Relaxed structures from a DFT study of a Si dangling bond (backed by three O) near the interface of SiO2 on Si0.5Ge0.5(001) strained to Si

They can include metastable forms and reference structures, such as a clean host or a free molecule. Learned potentials proposed many of the starting structures, and made any amorphous part.

A reaction's end (Ge44H8O70Si89), relaxed in r2SCAN:
211
Lattice="10.8886 0 0 0 10.8886 0 0.5626 0.159 30.5215" pbc="T T T"
O 2.872 8.154 0.139
O 8.388 2.659 0.254
Si 4.391 4.139 0.621
Si 1.698 7.081 0.588
Si 3.943 9.315 0.628
Si 1.308 1.238 0.716
Si 9.14 9.09 0.741
Si 7.29 1.531 0.756
Si 9.448 3.781 0.844
Si 7.499 7.342 0.76
Si 2.805 5.392 1.869
Ge 5.625 8.226 1.947
Ge 5.718 2.788 2.034
Si 8.309 5.49 1.998
Ge 0.139 8.222 1.962
Si 2.811 10.872 1.999
Si 8.286 10.812 2.111
Ge 0.117 2.646 2.182
Ge 4.209 6.761 3.308
Ge 4.218 1.383 3.356
Si 1.541 4.089 3.404
Ge 9.713 6.785 3.429
Si 1.49 9.546 3.428
Si 7.015 4.15 3.467
Si 6.885 9.552 3.485
Ge 9.627 1.261 3.551
Si 2.878 8.172 4.742
Si 2.893 2.762 4.79
Si 8.323 2.758 4.849
Ge 5.558 5.428 4.831
Si 8.309 8.189 4.795
Ge 0.173 5.397 4.857
Ge 0.148 10.806 4.927
Ge 5.534 10.896 4.869
Ge 1.552 1.379 6.224
Ge 6.966 1.392 6.247
Si 4.197 4.081 6.24
Ge 1.571 6.817 6.218
Ge 6.977 6.82 6.222
Si 4.158 9.508 6.218
Si 9.665 4.062 6.256
Si 9.615 9.483 6.273
Si 2.872 5.421 7.644
Si 8.303 5.405 7.62
Ge 0.152 8.17 7.645
Ge 5.58 8.21 7.633
Si 2.843 10.851 7.628
Si 8.292 10.864 7.644
Ge 0.162 2.74 7.665
Ge 5.589 2.771 7.659
Ge 4.184 1.356 9.017
Ge 9.652 6.764 9.033
Si 1.513 9.529 9.05
Ge 9.637 1.347 9.067
Si 1.549 4.08 9.056
Si 6.987 4.095 9.062
Ge 4.207 6.807 9.061
Si 6.951 9.547 9.054
Si 2.89 2.744 10.448
Si 8.303 8.169 10.397
Ge 5.555 10.891 10.45
Si 8.309 2.754 10.473
Ge 5.606 5.418 10.475
Ge 11.036 5.382 10.456
Si 2.858 8.209 10.453
Ge 11.027 10.843 10.481
Ge 1.543 6.78 11.847
Si 9.599 9.48 11.821
Ge 1.564 1.359 11.858
Ge 6.917 1.403 11.877
Si 4.224 4.071 11.87
Si 9.665 4.066 11.887
Ge 7.01 6.816 11.872
Si 4.173 9.572 11.859
Ge 10.963 8.116 13.213
Ge 5.589 8.247 13.203
Si 8.222 10.806 13.178
Ge 11.071 2.729 13.269
Si 2.912 5.414 13.257
Si 8.344 5.416 13.29
Si 2.868 10.889 13.326
Ge 5.565 2.794 13.377
Ge 9.606 1.248 14.509
Ge 4.27 6.852 14.627
Si 1.462 9.444 14.56
Si 1.594 4.078 14.657
Si 7.023 4.149 14.748
Si 6.917 9.541 14.676
Ge 4.176 1.394 14.828
Ge 9.646 6.778 14.764
Si 10.939 10.721 15.866
Si 8.377 2.658 15.974
Si 2.806 8.168 15.973
Ge 11.132 5.385 16.1
Ge 5.82 5.714 16.122
Si 8.272 8.237 16.082
Si 3.026 2.996 16.218
Ge 5.619 10.884 16.186
O 1.088 0.884 16.574
Si 10.087 3.603 17.252
Si 7.319 1.162 17.429
Si 4.237 4.602 17.357
Si 1.834 6.58 17.402
Si 3.982 9.595 17.372
Si 9.445 9.751 17.375
Si 0.814 1.997 17.722
O 2.307 2.653 17.711
Ge 6.953 7.184 17.775
O 3.075 5.634 17.914
O 8.418 10.926 17.92
H 3.066 10.548 18.06
O 5.023 3.965 18.633
H 9.666 3.994 18.61
O 6.813 1.999 18.737
O 1.124 7.209 18.726
O 10.007 8.959 18.701
Si 5.354 8.554 18.903
O 0.35 1.196 19.05
Si 6.332 3.402 19.386
O 7.56 4.471 19.405
O 9.611 6.413 19.473
Si 10.651 7.67 19.456
Si 8.027 6.023 19.644
O 5.95 9.858 19.733
O 4.795 7.525 20.063
Si 10.941 1.245 20.636
O 5.861 3.125 20.891
O 11.058 8.143 20.95
O 9.347 1.192 20.987
O 0.681 2.625 21.162
O 7.745 6.316 21.228
Si 5.648 10.43 21.225
O 4.65 0.809 21.271
O 0.71 10.787 21.272
O 3.265 3.002 21.507
Si 4.718 2.361 21.735
Si 4.594 7.685 21.669
O 7.044 10.931 21.843
O 1.59 4.997 21.92
Si 10.935 9.445 21.904
O 3.067 7.284 22.014
Si 8.604 0.27 22.108
Si 1.788 3.374 22.064
O 4.951 9.221 22.06
O 9.349 9.72 22.128
O 5.557 6.704 22.514
Si 7.046 6.105 22.68
Si 2.348 6.094 22.84
O 7 4.546 23.139
O 5.206 2.534 23.272
O 0.762 9.171 23.316
O 8.763 0.978 23.545
O 1.522 2.84 23.562
O 3.493 5.245 23.612
O 7.8 6.937 23.847
O 1.389 6.723 23.972
Si 6.212 3.497 24.103
H 1.99 3.228 24.307
Si 0.7 8.086 24.507
O 10.071 7.727 24.859
Si 8.114 1.209 24.997
O 7.204 2.546 24.952
Si 3.941 5.127 25.149
O 5.358 4.367 25.171
Si 8.616 7.18 25.22
O 7.249 10.778 25.421
O 2.766 4.22 25.817
O 4.056 6.581 25.825
O 1.418 8.67 25.814
O 9.343 1.478 26.015
O 8.741 5.767 26.023
O 7.919 8.293 26.174
O 5.445 8.836 26.192
O 2.902 10.758 26.325
Si 6.898 9.533 26.409
H 9.919 10.194 26.546
O 0.791 2.692 26.664
H 9.848 9.523 26.845
H 3.076 0.644 26.869
Si 4.568 7.67 26.91
Si 2.195 9.465 26.986
Si 2.07 3.565 27.114
Si 10.191 2.233 27.154
O 9.396 3.598 27.534
Si 9.005 5.176 27.507
O 3.289 8.402 27.575
O 3.174 2.585 27.794
O 5.33 4.156 27.916
O 6.936 10.156 27.916
O 5.449 6.839 28.002
O 1.685 4.749 28.13
O 10.237 6.026 28.171
O 1.204 9.942 28.177
O 5.415 1.448 28.252
O 10.405 1.168 28.363
O 7.643 5.357 28.356
Si 4.613 2.825 28.514
Si 6.053 5.457 28.594
Si 6.192 0.22 28.991
Si 0.618 5.529 29.061
Si 11.043 10.751 29.103
O 9.918 9.726 29.679
O 1.429 6.729 29.779
O 5.122 10.214 29.82
H 7.755 7.274 29.851
O 7.28 0.909 29.96
O 4.423 3.138 30.092
O 10.921 4.48 30.128
H 2.435 2.247 30.19
O 5.759 5.388 30.195
O 0.886 0.343 30.461

A reaction's end (Ge44H8O70Si89), relaxed in r2SCAN:
211
Lattice="10.8886 0 0 0 10.8886 0 0.5626 0.159 30.5215" pbc="T T T"
O 2.896 8.177 0.127
O 8.388 2.689 0.266
Si 1.291 1.158 0.61
Si 4.399 4.2 0.614
Si 1.708 7.113 0.579
Si 3.976 9.316 0.654
Si 7.308 1.562 0.795
Si 7.505 7.344 0.792
Si 9.107 9.12 0.78
Si 9.459 3.801 0.853
Si 2.805 5.422 1.871
Ge 5.709 2.821 2.028
Si 8.318 5.495 2.023
Ge 0.139 8.247 1.951
Ge 5.638 8.224 1.977
Si 2.805 10.879 1.976
Ge 0.137 2.6 2.118
Si 8.28 10.838 2.161
Ge 4.209 1.398 3.339
Ge 4.203 6.772 3.326
Si 1.538 4.07 3.368
Ge 9.724 6.804 3.433
Si 1.494 9.558 3.424
Si 7.013 4.16 3.478
Si 6.879 9.564 3.513
Ge 9.649 1.284 3.561
Si 2.89 2.771 4.782
Ge 0.177 5.386 4.838
Ge 5.558 5.437 4.842
Si 2.873 8.184 4.75
Si 8.315 8.198 4.806
Si 8.327 2.77 4.854
Ge 0.157 10.815 4.932
Ge 5.516 10.911 4.873
Ge 1.558 1.388 6.228
Ge 6.966 1.397 6.245
Si 4.195 4.084 6.24
Ge 1.57 6.81 6.211
Ge 6.98 6.828 6.23
Si 4.151 9.518 6.227
Si 9.666 4.073 6.259
Si 9.621 9.491 6.278
Si 2.871 5.423 7.646
Si 8.305 5.411 7.626
Ge 0.154 8.166 7.644
Ge 5.579 8.218 7.636
Si 2.84 10.859 7.638
Si 8.291 10.868 7.646
Ge 0.162 2.745 7.666
Ge 5.59 2.775 7.659
Ge 4.187 1.36 9.022
Ge 9.653 6.768 9.039
Ge 9.637 1.351 9.069
Si 1.549 4.082 9.059
Si 6.988 4.097 9.065
Ge 4.207 6.81 9.063
Si 1.512 9.527 9.052
Si 6.952 9.55 9.058
Si 8.302 8.17 10.401
Si 2.89 2.746 10.451
Si 8.309 2.755 10.478
Ge 5.605 5.42 10.478
Ge 11.036 5.382 10.461
Si 2.858 8.209 10.458
Ge 11.025 10.842 10.482
Ge 5.555 10.891 10.455
Si 9.598 9.479 11.825
Ge 1.564 1.357 11.859
Ge 6.917 1.402 11.881
Si 4.224 4.072 11.874
Si 9.666 4.065 11.892
Ge 1.544 6.778 11.852
Ge 7.01 6.815 11.876
Si 4.174 9.57 11.864
Ge 10.96 8.111 13.217
Ge 5.588 8.243 13.21
Si 8.221 10.802 13.18
Ge 11.073 2.725 13.274
Si 2.911 5.411 13.264
Si 8.344 5.414 13.295
Si 2.867 10.886 13.329
Ge 5.565 2.793 13.379
Ge 9.606 1.242 14.51
Ge 4.271 6.847 14.635
Si 1.46 9.437 14.561
Si 1.595 4.072 14.667
Si 6.921 9.535 14.682
Ge 4.176 1.394 14.829
Si 7.024 4.143 14.751
Ge 9.646 6.773 14.773
Si 10.936 10.713 15.867
Si 8.381 2.654 15.975
Si 2.802 8.163 15.977
Ge 11.131 5.377 16.11
Ge 5.819 5.702 16.128
Si 8.273 8.231 16.094
Si 3.026 2.988 16.232
Ge 5.622 10.885 16.182
O 1.087 0.888 16.558
Si 10.086 3.593 17.265
Si 7.321 1.16 17.428
Si 4.235 4.596 17.37
Si 1.83 6.578 17.412
Si 3.982 9.601 17.36
Si 9.447 9.746 17.388
Si 0.812 1.979 17.727
O 2.304 2.637 17.722
Ge 6.952 7.168 17.782
O 3.071 5.63 17.92
O 8.418 10.924 17.923
H 3.069 10.551 18.056
H 9.653 3.985 18.618
O 6.815 2.003 18.732
O 5.022 3.97 18.652
O 1.117 7.205 18.734
O 10.004 8.957 18.718
Si 5.341 8.539 18.882
O 0.352 1.143 19.037
Si 6.33 3.396 19.4
O 7.554 4.469 19.44
O 9.604 6.409 19.488
Si 10.647 7.665 19.473
Si 8.022 6.021 19.672
O 5.963 9.817 19.73
O 4.732 7.515 20.019
Si 10.949 1.188 20.625
O 5.861 3.089 20.899
O 9.356 1.128 20.977
O 11.053 8.124 20.969
O 0.685 2.571 21.143
Si 5.67 10.37 21.231
O 4.683 0.755 21.286
O 7.751 6.324 21.26
O 0.738 10.749 21.278
O 3.271 2.917 21.518
Si 4.546 7.646 21.628
Si 4.734 2.307 21.746
O 1.622 4.941 21.811
Si 10.974 9.417 21.944
O 7.071 10.842 21.853
Si 1.791 3.329 22.033
O 3.015 7.272 21.984
Si 8.621 0.236 22.128
O 4.953 9.162 22.051
O 9.398 9.71 22.213
O 5.487 6.615 22.431
Si 6.989 6.088 22.679
Si 2.303 6.051 22.772
O 6.981 4.528 23.138
O 5.226 2.484 23.282
O 0.838 9.129 23.336
O 8.737 1.015 23.532
O 1.497 2.86 23.55
O 3.449 5.238 23.583
O 1.255 6.607 23.854
O 7.615 6.951 23.897
Si 6.199 3.484 24.111
H 1.935 3.299 24.286
Si 0.641 7.976 24.465
O 9.957 7.734 24.651
Si 8.118 1.233 25
O 7.207 2.572 24.985
Si 3.912 5.151 25.116
O 5.304 4.344 25.152
Si 8.555 7.21 25.188
O 7.236 10.812 25.421
O 2.715 4.291 25.813
O 4.093 6.614 25.759
O 1.308 8.344 25.857
O 9.363 1.476 26.004
O 8.74 5.811 26.005
H 2.413 10.47 25.984
O 7.948 8.354 26.177
O 5.435 8.894 26.226
Si 6.905 9.569 26.416
O 0.807 2.686 26.716
Si 4.527 7.703 26.881
Si 2.016 9.408 26.917
Si 2.08 3.593 27.118
Si 10.18 2.247 27.159
O 9.384 3.628 27.501
Si 9.018 5.216 27.485
O 3.216 8.41 27.499
O 3.254 2.65 27.743
H 3.18 0.808 27.872
O 5.41 4.195 27.911
O 0.756 9.766 27.916
O 6.971 10.204 27.919
O 5.409 6.877 27.988
O 10.271 6.041 28.135
O 1.711 4.743 28.176
O 5.461 1.495 28.317
O 7.669 5.449 28.349
O 2.975 10.837 28.267
O 10.336 1.188 28.381
Si 4.665 2.893 28.515
Si 6.077 5.526 28.587
H 3.763 10.517 28.728
Si 6.256 0.253 29.018
Si 10.933 10.696 29.026
Si 0.63 5.559 29.057
O 9.784 9.776 29.725
O 1.444 6.762 29.769
O 5.168 10.217 29.823
H 7.764 7.304 29.879
O 7.33 0.908 30.005
H 2.429 2.204 30.12
O 4.402 3.22 30.078
O 10.902 4.541 30.137
O 5.777 5.444 30.189
O 0.935 0.226 30.323

A reaction's end (Ge44H8O70Si89), relaxed in r2SCAN:
211
Lattice="10.8886 0 0 0 10.8886 0 0.5626 0.159 30.5215" pbc="T T T"
O 2.86 8.145 0.14
O 8.375 2.649 0.256
Si 4.385 4.135 0.632
Si 1.688 7.07 0.592
Si 3.933 9.305 0.63
Si 1.304 1.215 0.707
Si 7.278 1.524 0.765
Si 9.442 3.766 0.845
Si 7.49 7.33 0.765
Si 9.123 9.085 0.754
Si 2.795 5.385 1.876
Ge 5.615 8.215 1.948
Ge 5.709 2.782 2.043
Si 8.305 5.479 1.999
Ge 0.13 8.216 1.964
Si 2.805 10.862 2.003
Si 8.272 10.806 2.124
Ge 0.105 2.62 2.177
Ge 4.199 6.753 3.313
Ge 4.21 1.374 3.361
Si 1.529 4.071 3.399
Ge 9.705 6.777 3.43
Si 1.482 9.538 3.43
Si 7.01 4.143 3.47
Si 6.871 9.54 3.49
Ge 9.617 1.252 3.561
Si 2.869 8.165 4.746
Si 2.884 2.754 4.792
Ge 5.552 5.422 4.834
Si 8.301 8.18 4.797
Si 8.315 2.752 4.854
Ge 0.166 5.385 4.854
Ge 0.141 10.797 4.932
Ge 5.524 10.887 4.874
Ge 1.544 1.372 6.227
Ge 6.958 1.385 6.249
Si 4.189 4.074 6.24
Ge 1.563 6.806 6.217
Ge 6.969 6.813 6.225
Si 4.148 9.5 6.222
Si 9.657 4.056 6.259
Si 9.606 9.474 6.275
Si 2.865 5.414 7.644
Si 8.297 5.4 7.622
Ge 0.145 8.161 7.645
Ge 5.573 8.205 7.635
Si 2.835 10.846 7.631
Si 8.285 10.857 7.646
Ge 0.155 2.735 7.667
Ge 5.581 2.765 7.66
Ge 4.176 1.351 9.018
Ge 9.645 6.759 9.034
Si 1.505 9.522 9.05
Ge 9.63 1.341 9.068
Si 1.543 4.075 9.056
Si 6.98 4.089 9.062
Ge 4.201 6.801 9.062
Si 6.944 9.542 9.055
Si 2.884 2.74 10.449
Si 8.297 8.165 10.397
Si 8.303 2.75 10.473
Ge 5.601 5.414 10.476
Ge 11.03 5.378 10.456
Si 2.852 8.205 10.452
Ge 11.021 10.838 10.481
Ge 5.55 10.888 10.45
Ge 1.538 6.777 11.846
Si 9.592 9.477 11.821
Ge 1.557 1.355 11.858
Ge 6.912 1.4 11.877
Si 4.219 4.067 11.87
Si 9.66 4.063 11.885
Ge 7.004 6.813 11.872
Si 4.167 9.569 11.858
Ge 10.959 8.115 13.211
Ge 5.585 8.247 13.202
Si 8.216 10.804 13.178
Ge 11.065 2.726 13.267
Si 2.909 5.412 13.255
Si 8.34 5.414 13.289
Si 2.864 10.886 13.325
Ge 5.56 2.791 13.377
Ge 9.599 1.248 14.508
Ge 4.268 6.85 14.624
Si 1.457 9.442 14.557
Si 1.589 4.076 14.652
Si 7.019 4.147 14.746
Si 6.91 9.541 14.677
Ge 4.172 1.391 14.828
Ge 9.643 6.778 14.761
Si 10.936 10.722 15.862
Si 8.37 2.658 15.974
Si 2.804 8.167 15.968
Ge 11.128 5.384 16.094
Ge 5.82 5.715 16.119
Si 8.269 8.239 16.078
Si 3.024 2.997 16.213
Ge 5.613 10.884 16.192
O 1.087 0.887 16.568
Si 10.082 3.605 17.248
Si 7.314 1.165 17.435
Si 4.238 4.601 17.351
Si 1.835 6.578 17.392
Si 3.977 9.59 17.374
Si 9.441 9.755 17.369
Si 0.811 2.002 17.714
O 2.304 2.656 17.706
Ge 6.956 7.184 17.773
O 3.074 5.633 17.908
O 8.415 10.929 17.92
H 3.059 10.54 18.063
O 5.024 3.964 18.625
H 9.664 3.995 18.606
O 6.817 2.004 18.747
O 1.124 7.209 18.714
O 10.005 8.959 18.691
Si 5.36 8.553 18.898
O 11.234 1.203 19.042
Si 6.333 3.412 19.388
O 7.561 4.481 19.406
Si 10.652 7.67 19.444
O 9.613 6.413 19.468
Si 8.029 6.03 19.651
O 5.961 9.863 19.715
O 4.82 7.525 20.069
Si 10.951 1.258 20.63
O 5.86 3.155 20.896
O 11.065 8.148 20.932
O 9.361 1.216 20.995
O 0.702 2.638 21.145
O 4.671 0.828 21.241
O 7.761 6.324 21.239
Si 5.663 10.445 21.204
O 0.717 10.795 21.258
O 3.275 2.996 21.555
Si 4.736 2.368 21.746
Si 4.618 7.699 21.674
O 7.056 10.949 21.822
O 1.619 5.014 21.896
Si 10.937 9.451 21.881
O 3.092 7.298 22.021
O 4.968 9.241 22.047
Si 8.613 0.281 22.102
Si 1.789 3.39 22.066
O 9.351 9.728 22.102
O 5.582 6.733 22.534
Si 7.071 6.131 22.699
Si 2.369 6.102 22.834
O 7.019 4.574 23.165
H 3.014 10.98 23.246
O 5.254 2.528 23.274
O 0.76 9.171 23.289
O 8.762 0.966 23.55
O 1.464 2.895 23.566
O 3.504 5.25 23.617
O 7.831 6.974 23.858
H 3.077 0.264 23.965
O 1.397 6.727 23.957
Si 6.238 3.506 24.114
H 1.95 3.259 24.313
Si 0.726 8.098 24.488
O 10.109 7.745 24.892
Si 8.113 1.202 25.002
O 7.242 2.567 24.963
O 5.36 4.355 25.179
Si 3.942 5.116 25.156
Si 8.644 7.218 25.237
O 7.207 10.797 25.419
O 2.764 4.202 25.814
O 4.051 6.563 25.847
O 1.485 8.712 25.756
O 9.345 1.416 26.029
O 8.734 5.8 26.036
O 7.979 8.362 26.181
O 5.462 8.807 26.199
Si 6.896 9.547 26.413
O 2.938 10.79 26.437
O 0.786 2.668 26.667
Si 4.565 7.66 26.924
H 3.039 0.679 26.996
Si 2.194 9.467 26.989
Si 10.182 2.211 27.149
Si 2.06 3.552 27.111
O 9.386 3.587 27.498
Si 8.996 5.168 27.504
O 3.282 8.397 27.582
O 3.161 2.577 27.806
O 5.309 4.157 27.924
O 6.924 10.167 27.919
O 5.445 6.837 28.023
O 1.672 4.741 28.12
O 1.098 9.888 28.11
O 10.225 6.008 28.184
O 5.405 1.452 28.266
O 10.386 1.16 28.375
O 7.634 5.334 28.356
Si 4.599 2.826 28.525
Si 6.047 5.45 28.604
Si 6.177 0.219 29
Si 0.61 5.512 29.064
Si 11.019 10.73 29.093
O 9.886 9.732 29.696
O 1.422 6.71 29.784
O 5.105 10.207 29.82
H 7.751 7.267 29.855
O 7.264 0.898 29.976
O 4.409 3.138 30.103
O 10.921 4.456 30.129
H 2.426 2.25 30.2
O 5.762 5.377 30.207
O 0.933 0.298 30.417

A reaction's end (Ge44H8O70Si89), relaxed in HSE06:
211
Lattice="10.8886 0 0 0 10.8886 0 0.5626 0.159 30.5215" pbc="T T T"
O 2.876 8.15 0.165
O 8.375 2.671 0.273
Si 4.398 4.152 0.635
Si 1.7 7.083 0.61
Si 3.945 9.311 0.646
Si 1.33 1.21 0.701
Si 7.283 1.542 0.772
Si 7.519 7.349 0.78
Si 9.153 9.109 0.751
Si 9.45 3.779 0.852
Si 2.809 5.396 1.883
Si 8.319 5.492 2.012
Ge 0.144 8.232 1.979
Ge 5.633 8.22 1.956
Si 2.811 10.861 2.018
Ge 5.716 2.796 2.054
Si 8.28 10.818 2.121
Ge 0.117 2.615 2.168
Ge 4.211 6.762 3.318
Ge 4.217 1.382 3.365
Si 1.54 4.072 3.394
Ge 9.717 6.79 3.439
Si 1.494 9.546 3.448
Si 7.02 4.156 3.478
Si 6.886 9.55 3.491
Ge 9.624 1.261 3.561
Si 2.89 2.761 4.794
Ge 5.559 5.429 4.84
Si 2.881 8.17 4.752
Si 8.31 8.19 4.8
Si 8.323 2.762 4.855
Ge 0.178 5.386 4.851
Ge 0.145 10.806 4.937
Ge 5.534 10.894 4.873
Ge 1.551 1.38 6.229
Ge 6.967 1.39 6.248
Si 4.194 4.08 6.241
Ge 1.573 6.807 6.217
Ge 6.977 6.821 6.227
Si 4.157 9.507 6.223
Si 9.665 4.063 6.258
Si 9.611 9.481 6.278
Si 2.872 5.416 7.646
Si 8.304 5.403 7.619
Ge 0.151 8.163 7.639
Ge 5.578 8.211 7.636
Si 2.841 10.848 7.629
Si 8.29 10.861 7.646
Ge 0.159 2.74 7.667
Ge 5.587 2.769 7.656
Ge 4.183 1.355 9.014
Ge 9.65 6.763 9.03
Si 1.511 9.523 9.043
Ge 9.634 1.346 9.066
Si 1.549 4.078 9.055
Si 6.987 4.092 9.057
Ge 4.204 6.806 9.061
Si 6.951 9.546 9.054
Si 2.888 2.742 10.442
Si 2.852 8.208 10.448
Si 8.3 8.168 10.391
Ge 5.554 10.89 10.447
Si 8.303 2.752 10.469
Ge 5.605 5.414 10.468
Ge 11.035 5.382 10.452
Ge 11.025 10.837 10.472
Ge 1.563 1.353 11.847
Ge 1.539 6.78 11.846
Si 9.595 9.477 11.813
Si 4.164 9.572 11.849
Ge 6.915 1.401 11.877
Si 4.221 4.068 11.861
Si 9.659 4.065 11.876
Ge 7.007 6.814 11.863
Ge 11.067 2.725 13.25
Si 2.912 5.41 13.246
Ge 10.956 8.118 13.21
Ge 5.58 8.244 13.188
Si 8.222 10.798 13.171
Si 8.34 5.412 13.277
Si 2.864 10.884 13.317
Ge 5.556 2.792 13.37
Ge 9.61 1.245 14.495
Si 1.589 4.071 14.635
Ge 4.266 6.85 14.616
Si 1.46 9.446 14.555
Si 7.018 4.148 14.732
Si 6.907 9.535 14.66
Ge 4.167 1.388 14.82
Ge 9.634 6.775 14.753
Si 8.37 2.654 15.947
Si 10.931 10.715 15.858
Si 2.803 8.165 15.963
Ge 11.127 5.376 16.071
Ge 5.815 5.711 16.109
Si 8.243 8.223 16.068
Si 3.009 2.991 16.203
Ge 5.613 10.877 16.172
O 1.065 0.851 16.619
Si 10.074 3.6 17.223
Si 4.226 4.594 17.335
Si 9.421 9.738 17.339
Si 7.316 1.162 17.404
Si 1.828 6.568 17.375
Si 3.979 9.592 17.363
Si 0.798 2.001 17.724
O 2.287 2.656 17.69
Ge 6.934 7.175 17.776
O 3.067 5.627 17.89
O 8.414 10.926 17.889
H 3.064 10.547 18.045
O 5.019 3.96 18.607
H 9.638 4.008 18.57
O 6.815 2.008 18.706
O 1.102 7.192 18.691
O 9.989 8.939 18.655
Si 5.339 8.552 18.901
O 11.235 1.256 19.086
Si 6.322 3.399 19.365
O 7.545 4.47 19.41
Si 10.631 7.656 19.413
O 9.594 6.403 19.457
Si 8.014 6.018 19.651
O 5.942 9.847 19.733
O 4.773 7.534 20.064
Si 10.931 1.25 20.663
O 5.843 3.11 20.864
O 11.039 8.142 20.899
O 9.344 1.187 21.021
O 7.756 6.312 21.239
Si 5.653 10.417 21.225
O 4.655 0.792 21.276
O 0.666 2.604 21.253
O 0.702 10.779 21.27
O 3.256 2.958 21.511
Si 4.722 2.345 21.726
Si 4.595 7.688 21.669
O 7.049 10.91 21.839
O 1.634 4.999 21.869
Si 10.921 9.424 21.865
O 3.07 7.298 22.029
Si 8.601 0.255 22.131
Si 1.804 3.389 22.068
O 4.953 9.219 22.066
O 9.35 9.708 22.128
O 5.563 6.709 22.501
Si 7.05 6.114 22.689
Si 2.351 6.093 22.824
O 6.989 4.557 23.144
O 5.212 2.534 23.254
O 0.782 9.119 23.257
O 8.744 0.944 23.572
O 1.568 2.957 23.611
O 3.483 5.26 23.622
O 1.327 6.672 23.919
O 7.785 6.947 23.867
Si 6.206 3.497 24.096
H 1.182 10.779 24.183
H 2.007 3.44 24.322
H 1.167 1.384 24.48
Si 0.69 8.048 24.471
O 10.057 7.761 24.839
O 1.05 0.52 24.894
O 7.201 2.552 24.932
Si 8.094 1.207 25.019
O 5.336 4.344 25.165
Si 3.937 5.131 25.159
Si 8.61 7.218 25.234
O 7.192 10.805 25.443
O 1.471 8.623 25.735
O 2.744 4.246 25.821
O 4.09 6.579 25.825
O 8.746 5.818 26.048
O 9.291 1.48 26.056
O 7.943 8.362 26.171
O 5.434 8.841 26.244
Si 6.882 9.558 26.438
H 2.964 10.578 26.474
O 0.763 2.745 26.683
Si 4.555 7.659 26.939
Si 2.188 9.436 26.941
Si 2.056 3.591 27.132
Si 10.174 2.242 27.158
O 9.378 3.616 27.529
Si 9.003 5.194 27.521
O 3.246 8.35 27.582
O 3.16 2.648 27.831
O 5.349 4.156 27.934
O 6.924 10.179 27.94
O 5.434 6.834 28.029
O 1.086 9.911 28.032
O 1.672 4.793 28.127
O 10.226 6.038 28.201
O 5.396 1.46 28.28
O 10.392 1.178 28.365
O 7.641 5.382 28.365
Si 4.601 2.841 28.529
Si 6.056 5.458 28.614
Si 6.174 0.238 29.015
Si 0.61 5.542 29.078
Si 11.048 10.747 29.055
O 9.932 9.752 29.699
O 1.418 6.729 29.816
O 5.119 10.221 29.847
H 7.78 7.271 29.874
O 7.261 0.922 29.987
O 4.43 3.16 30.108
O 10.92 4.484 30.139
H 2.496 2.27 30.247
O 5.774 5.393 30.214
O 1.002 0.309 30.355
